Calculated properties

Calculations on ZrTi2SSe5 (P3m1) with hybrid DFT (HSE06) (remark: doubtful) yield a calculated smallest direct gap of 0.805 eV.
With TASK, we obtain for chalcopyrite AgInSe₂ (I-42d, #122) a calculated smallest direct gap of 1.032 eV. As measured, AgInSe2 (I-42d) has a band gap of 1.18 eV.
Calculations on NiAs-type MgSe (P6₃/mmc, #194) ((0001) plane strained biaxially by -0.75%) with DFT (r2SCAN) yield a calculated smallest direct gap of 3.320 eV. Measurements on unstrained MgSe (zinc blende, F-43m) find a band gap of 4.05 eV (300 K).
Calculations on InAl₃AsP₃ (R3m, #160) with DFT (r2SCAN) yield a calculated smallest direct gap of 2.328 eV.
Calculations on ZnSnN₂ (I-42d, #122) (constrained to the ZnTiN₂ lattice) with hybrid DFT (HSE06) yield a calculated smallest direct gap of 1.567 eV.
Calculations on SrNb2S6 (C2/m) with DFT (PBEsol) yield a calculated smallest direct gap of 0.959 eV.
With hybrid DFT (HSE06), we obtain for Be2Zn3S2Te3 (R3m) a calculated smallest direct gap of 1.589 eV and a hole mass (harmonic mean over directions) of 0.326 m_e.
With rVV10, we obtain for Te2P2S (R-3m) a calculated smallest direct gap of 0.478 eV.
Calculations on Y₂Ge₂O₇ (C2/m, #12) ((001) plane strained biaxially by +1%) with MVS yield a calculated smallest direct gap of 5.136 eV.
Calculations on Ga₃AlP₂Sb₂ (Cmm2, #35) (under uniaxial strain of +4.5% in the [001] direction) with QSGW yield a calculated smallest direct gap of 1.058 eV.
With DD-PBE0, we obtain for YNbO₄ (C2/m, #12) a calculated smallest direct gap of 6.206 eV. In experiments on YNbO4 (C2/c), the optical gap is 4.1 eV (absorbance spectrum).
With hybrid DFT (HSE06), we obtain for Ca2STe (P4/mmm) a calculated smallest direct gap of 2.663 eV.
With MN12-SX, we obtain for VAsO5 (P4/nmm) (on the lattice of VPO5) a calculated smallest direct gap of 4.384 eV.
With hybrid DFT (HSE06), we obtain for Cd2Hg2STe3 (Pmm2) a calculated smallest direct gap of 0.624 eV.
Calculations on BaSBr (Immm, #71) with hybrid DFT (HSE06) yield a calculated smallest direct gap of 3.451 eV.
Calculations on K₄IClBr₂ (I-4, #82) with GW (G₀W₀@r2SCAN) yield a calculated smallest direct gap of 6.838 eV.